Simulation summary

compound; symmetry; functional; mass per unit volume [g cm⁻³]; signed distance to the hull of all other phases (positive above) [meV/atom]; crystal binding energy relative to isolated atoms [eV per atom]
Si3As4Te12; I-43d; r2SCAN+rVV10; 3.95; 120; 2.91